With r2SCAN, we obtain for a neutral vacancy on the silver sublattice in AgCrTiS4 (I212121, No. 24) (periodic cell with 28 atoms) (remark: doubtful: the moment doesn't fit the electron count, so bands are partly filled on this k-mesh) a net spin moment of the cell of 11.56 μB and a largest spin moment on one atom of 2.900 μB.

Calculations on a copper substitutional on magnesium (4-fold site) in Mg2Ge3O8 (P63mc, No. 186) (1 of 4 replaced) with PBEsol+U yield a net spin moment of the cell of 0.998 μB and a largest spin moment on one atom of 0.571 μB.

With r2SCAN, we obtain for a neutral gallium-on-phosphorus antisite defect (site 1 of 3) in ordered Ga0.5Al0.5P0.5Sb0.5 (P3m1, No. 156) (periodic cell with 48 atoms) (remark: doubtful: the moment doesn't fit the electron count, so bands are partly filled on this k-mesh) a net spin moment of the cell of 1.484 μB and a largest spin moment on one atom of 0.184 μB.

With optB88-vdW, we obtain for a sulfur substitutional on chlorine in Cs2OsO2Cl4 (I4/mmm, No. 139) (6.25% S doping) a net spin moment of the cell of 1 μB and a largest spin moment on one atom of 0.565 μB.

With SCAN+rVV10, we obtain for a copper substitutional on zinc in LN-type ZnTiO3 (1 of 8 replaced) a net spin moment of the cell of 1 μB and a largest spin moment on one atom of 0.689 μB.

Calculations on Bi substituting for Cd in LiCd2GaS4 (I-42m) (1 in 8) with PBEsol (remark: doubtful: the moment doesn't fit the electron count, so bands are partly filled on this k-mesh) yield a net spin moment of the cell of 0.776 μB and a largest spin moment on one atom of 0.180 μB.

With r2SCAN+rVV10, we obtain for Mn substituting for Cu in CuIn3As2Te2 (P-4m2) (1 in 4) (remark: doubtful: the moment doesn't fit the electron count, so bands are partly filled on this k-mesh) a net spin moment of the cell of 4.75 μB and a largest spin moment on one atom of 4.420 μB.

With mBJ, we obtain for Re substituting for Si in SrSiO3 (Pm-3m) (1 in 8) a net spin moment of the cell of 3 μB and a largest spin moment on one atom of 2.403 μB.

With r2SCAN, we obtain for a neutral Bi interstitial in Sr2AuBiO6 (C2/m) (50-atom cell) a net spin moment of the cell of 1 μB and a largest spin moment on one atom of 0.161 μB.

With r2SCAN, we obtain for a neutral vacancy on the nitrogen sublattice (site 1 of 3) in LaCoN3 (C2/m, No. 12) (periodic cell with 30 atoms) a net spin moment of the cell of 1 μB and a largest spin moment on one atom of 0.836 μB.

Calculations on a niobium substitutional on copper in stannite Cu2CdSnSe4 (1 of 8 replaced) with PBEsol (remark: doubtful: the moment doesn't fit the electron count, so bands are partly filled on this k-mesh) yield a net spin moment of the cell of 1.105 μB and a largest spin moment on one atom of 0.540 μB.

With HSE06, we obtain for a manganese substitutional on iron in Ta3FeS6 (P6322, No. 182) (1 of 4 replaced) a net spin moment of the cell of 7.455 μB and a largest spin moment on one atom of 4.298 μB.

Calculations on a neutral oxygen interstitial in IrMnO4 (I41md, No. 109) (periodic cell with 24 atoms) with r2SCAN yield a net spin moment of the cell of 0.010 μB and a largest spin moment on one atom of 2.538 μB.

Calculations on Se substituting for At (site 2 of 3) in K4NaAt5 (R-3m) (1 in 15) with r2SCAN+rVV10 yield a net spin moment of the cell of 1 μB and a largest spin moment on one atom of 0.823 μB.

Calculations on P substituting for S (site 4 of 4) in W3MoS4Se2Te2 (P3m1) (1 in 16) with HSE06+D3(BJ) (remark: doubtful) yield a net spin moment of the cell of 0.500 μB and a largest spin moment on one atom of 0.069 μB.

With r2SCAN, we obtain for a niobium substitutional on gadolinium in fergusonite GdTaO4 (C2/c, No. 15) (1 of 4 replaced) a net spin moment of the cell of 23 μB and a largest spin moment on one atom of 6.929 μB.